DFT results

Calculations on tetrakis(dimethylamido)hafnium adsorbed on a full inhibitor layer of dichlorodimethylsilane (bound by SiMe2Cl2 + H* → SiC2H6Cl* + HCl; 2.8 per nm²), less one molecule per cell, on amorphous SiO₂ with 4.1 OH/nm² (simulation cell cross-section 1.45 nm²) with r2SCAN+rVV10 (remark: not checked against measurements; one patch of a glass that a learned potential made; the slab has a lower form) yield an energy of molecular adsorption, with negative values meaning bound of -0.81 eV.
Calculations on methoxo(methyl)bis(methylcyclopentadienyl)hafnium adsorbed on a full inhibitor layer of acetic acid (bound by AcOH + OH* → C2H3O2* + H2O; 6.7 per nm²), less one molecule per cell, on amorphous HfO₂ with 6.7 OH/nm² (simulation cell cross-section 1.19 nm²) with optB88-vdW//r2SCAN+rVV10 (remark: not checked against measurements; one patch of a glass that a learned potential made) yield an energy of molecular adsorption, with negative values meaning bound of -1.04 eV.
Calculations on HfCl4 adsorbed on a full inhibitor layer of N,N-dimethylaniline (bound by PhNMe2 → C8H10N* + ½ H2; 1.9 per nm²), less one molecule per cell, on bare Ru(0001) surface (simulation cell cross-section 1.57 nm²) with rev-vdW-DF2//r2SCAN+rVV10 (remark: not checked against measurements) yield an energy of molecular adsorption, with negative values meaning bound of -2.79 eV.
Calculations on tetrakis(dimethylamido)hafnium adsorbed on a full inhibitor layer of (diethylamino)trimethylsilane (bound by SiMe3(NEt2) → SiC7H18N* + ½ H2; 2.0 per nm²) on bare W(110) surface (simulation cell cross-section 1.48 nm²) with optB88-vdW//r2SCAN+rVV10 (remark: not checked against measurements; its electronic state is in doubt) yield an energy of molecular adsorption, with negative values meaning bound of -1.03 eV.
With optB88-vdW//r2SCAN+rVV10, we obtain for bis(ethylcyclopentadienyl)ruthenium adsorbed on a full inhibitor layer of hexafluoroacetylacetone (enol) (bound by Hhfac + NH2* → C5HO2F6* + NH3; 1.7 per nm²) on a-Si₃N₄ with 4.3 NH₂/nm² and 4.3 NH/nm² (simulation cell cross-section 1.16 nm²) (remark: not checked against measurements; one patch of a glass that a learned potential made; the slab has a lower form) an energy of molecular adsorption, with negative values meaning bound of -0.90 eV.
With ωB97M-V//r2SCAN+rVV10, we obtain for 1,2,4-triazole adsorbed on amorphous Al₂O₃ with 7.2 OH/nm² (simulation cell cross-section 1.11 nm²) (remark: not checked against measurements; includes a surface proton's move; one patch of a glass that a learned potential made; the slab has a lower form) an energy of molecular adsorption, with negative values meaning bound of -1.58 eV.
With optB88-vdW//r2SCAN+rVV10, we obtain for MoCl5 adsorbed on a full inhibitor layer of butylphosphonic acid (bound by BuPO3H2 → PC4H10O3* + ½ H2; 5.9 per nm²) on bare Mo(110) surface (simulation cell cross-section 1.54 nm²) (remark: not checked against measurements; the adsorbed precursor is ionized, so this holds only at about one per cell) an energy of molecular adsorption, with negative values meaning bound of -1.53 eV.